First-principles data

CuZn₂GaTe₄ [No. 121] by HSE06 hybrid DFT → calculated VBM–CBM gap 1.8 eV
Pb₃YBiSe₃ [No. 221] by r2SCAN+rVV10 → ρ 8.12 g/cm^3, E_hull (compound itself excluded from the hull) 182 meV/atom, cohesive energy of the solid 3.79 eV/atom, density of states at the Fermi energy 0.25 per eV per atom
Sb₂As₂Se₃ [No. 166] by r2SCAN+D4 → average volume per atom 26 Å³/atom
BiGeSe₄ [No. 12] by r2SCAN+rVV10 → magnetic moment per atom 0.0 μB per atom
YZn₂MoO₆ [No. 7] by r2SCAN meta-GGA → ρ 5.66 g/cm^3, E_hull (compound itself excluded from the hull) 63 meV/atom, cohesive energy of the solid 5.33 eV/atom
Ni3Pd4 [I4/mmm] by r2SCAN meta-GGA → formation enthalpy 0.0 eV/atom
ZnSc2S4 [Fd-3m] by r2SCAN meta-GGA → B0 82 GPa
Mg₃VN₂Se₂ [No. 7] by r2SCAN+rVV10 (remark: the magnetic order is undecided) → magnetic moment per atom 0.1 μB per atom
Fe₂O(PO₄) [No. 109] by r2SCAN+U → ρ 4.11 g/cm^3, E_hull (compound itself excluded from the hull) 3 meV/atom [experiment: Fe2O(PO4) (α, Pnma): density 4.039 g/cm³ (single crystal)]
Mn₃Fe₃Si₂B [No. 189] by r2SCAN meta-GGA → largest local moment 2.93 Bohr magnetons, net magnetization 1.74 T, absolute spin polarisation at the Fermi level 43 %, energy of the lowest non-ferromagnetic order relative to the ferromagnetic state 28 meV per magnetic atom
VN [P-62m], (20-21) surface by r2SCAN meta-GGA → work function 4.6 eV [experiment: VN (Fm-3m): work function 2.75 eV (thermionic emission)]
Bi₇CoAl₄O₁₈ [No. 1] by HSE06 hybrid DFT → calculated direct band gap 2.80 eV
SiB₂O₅ [No. 88] by r2SCAN+rVV10 → ρ 2.23 g/cm^3, E_hull (compound itself excluded from the hull) 84 meV/atom, cohesive energy of the solid 6.63 eV/atom
Ca₄SnO₅ [No. 85] by r2SCAN meta-GGA → average volume per atom 14 Å³/atom
Ba2AlSi2O7Cl [P4bm] by HSE06 hybrid DFT → modulus of elasticity (HSE06) 145 GPa, shear modulus of elasticity 57.6 GPa, bulk modulus K at the HSE06 level 102 GPa, isotropic aggregate Poisson's ratio 0.262
GaHfN₂ [No. 194] by r2SCAN meta-GGA → magnetic moment per atom 0.0 μB per atom
Ni2MnGeO6 [R-3] by r2SCAN+U → ρ 5.93 g/cm^3, E_hull (compound itself excluded from the hull) 12 meV/atom
Cu2Be2GeO5 [P2/c] by r2SCAN meta-GGA → formation enthalpy -1.8 eV/atom
LaHfNbO5 [Pbca] by r2SCAN+rVV10 → formation enthalpy -3.5 eV/atom
Sc6AgGaC2 [Fm-3m] by DFT (PBEsol) → average volume per atom 18 Å³/atom
MgGa₂GeMo₂O₁₀ [No. 13] by r2SCAN meta-GGA → magnetic moment per atom 0.0 μB per atom
BaAl₂Ge [No. 11] by r2SCAN meta-GGA → formation enthalpy -0.4 eV/atom
Cs₆MgGe₆Si₂ [No. 205] by HSE06 hybrid DFT → average volume per atom 43 Å³/atom
Ba₂ReO₃N [No. 107] by r2SCAN meta-GGA → ρ 7.85 g/cm^3, E_hull (compound itself excluded from the hull) 196 meV/atom, cohesive energy of the solid 5.53 eV/atom, density of states at the Fermi energy 0.40 per eV per atom
VAu₂N [No. 6] by r2SCAN meta-GGA → ρ 14.56 g/cm^3, E_hull (compound itself excluded from the hull) 54 meV/atom, cohesive energy of the solid 4.70 eV/atom, density of states at the Fermi energy 0.22 per eV per atom
NbCrCo₂ [No. 156] by r2SCAN meta-GGA → largest local moment 3.03 Bohr magnetons, net magnetization 0.50 T, absolute spin polarisation at the Fermi level 41 %
Li6TiSi [P4/mmm] by r2SCAN meta-GGA → average volume per atom 21 Å³/atom
Ba₁₃Nb₆Mo₁₀O₄₈ [No. 5] by DFT (PBEsol) → magnetic moment per atom 0.0 μB per atom
Cu₂FeGaS₄ [No. 121] by HSEsol → average volume per atom 18 Å³/atom
MgSnSb₂ [No. 112] by HSE06 hybrid DFT → calculated direct band gap 0.48 eV, calculated fundamental gap including spin–orbit effects 0.15 eV
TiFeCoSn [No. 216] by r2SCAN meta-GGA → ρ 8.32 g/cm^3, E_hull (compound itself excluded from the hull) 57 meV/atom, cohesive energy of the solid 4.57 eV/atom, density of states at the Fermi energy 0.32 per eV per atom
La2FeTiSiN3 [P21/m], double counting: fixed, bands: pbesol, kelvin: 600 by PBEsol+DMFT at 600 K with a fixed double counting, paramagnetic → DMFT bandgap Eg in the PM phase 0.0 eV, mass enhancement m*/m from DFT+DMFT 2.34, coefficient of the T-linear electronic heat capacity per formula unit in DMFT 23.1 mJ/(mol K²), largest screened local moment along one axis from paramagnetic DMFT 1.11 Bohr magnetons, largest single-axis instantaneous local moment from dynamical mean-field theory 2.01 Bohr magnetons